HSE06 ΔSCF on r2SCAN+rVV10 geometries gives an N atom (in C8H25N4Ti; bonded to H, 2 C and Ti; donating an H bond to O) of reacted Ti(NMe2)4 (turned into C8H25N4Ti (with H from the slab, on O)) on β-Si3N4(0001) with 6.0 OH and 6.0 NH per nm² (coverage 0.67 per nm²) (remark: its lab check passed, but had no case like this; the surface is metastable, as it has a lower form; other products may be lower) a core-level N 1s binding energy (from the vacuum level of the adsorbate-free surface, calibrated to one measured line) of 405.72 eV and a core-level N 1s binding-energy shift (relative to the substrate's own line) of 2.81 eV. r2SCAN ΔSCF on r2SCAN+rVV10 geometries gives a surface N atom (bonded to 5 Ti, and to W of the adsorbate; level with the adsorbate-free surface's top heavy atom) beside the adsorbed product of the step W(NtBu)2(NMe2)2 → W(NtBu)2(NMe2)* + NMe2* on bare TiN(100) surface (0.86 nm⁻² coverage) (remark: its lab check passed, but had no case like this; the product may have lower forms) a core-level N 1s binding energy (from the Fermi level, calibrated to one measured line) of 397.72 eV, a core-level N 1s binding-energy shift (relative to the substrate's own line) of 0.50 eV, an initial-state part of the N 1s shift (relative to the substrate's own line) of 0.49 eV and a final-state (screening) part of the N 1s shift (relative to the substrate's own line) of 0.01 eV. PBEsol ΔSCF on r2SCAN+rVV10 geometries gives an N atom (in C9H23HfN3; bonded to 2 C and Hf) of the adsorbed product of the step O-Hf(NEtMe)3* + O → O-Hf(NEtMe)2(NMeCHMe)* + OH (earlier: Hf(NEtMe)4 binds at O-H and loses NEtMe as HNEtMe) on HfO2(-111) (monoclinic, hydroxylated, 2.3 terminal OH nm⁻² + 2.3 bridging OH nm⁻²) (0.76 nm⁻² coverage) (remark: its lab check passed, but had no case like this; the product may have lower forms) a core-level N 1s binding energy (from the vacuum level of the adsorbate-free surface, calibrated to one measured line) of 403.27 eV. r2SCAN ΔSCF on r2SCAN+rVV10 geometries predicts that an N atom (in C12H31MoN4; bonded to 2 C and Mo; accepting an H bond from O) of reacted Mo(NtBu)2(NMe2)2 (turned into C12H31MoN4 (with H from the slab, on O)) on amorphous Al2O3 bearing 7.2 OH groups per square nanometer (0.45 nm⁻² coverage) (remark: its lab check passed, but had no case like this; one small patch, and a learned potential made the glass; the surface is metastable, as it has a lower form; other products may be lower) has a core-level N 1s binding energy (from the vacuum level of the adsorbate-free surface, calibrated to one measured line) of 403.38 eV.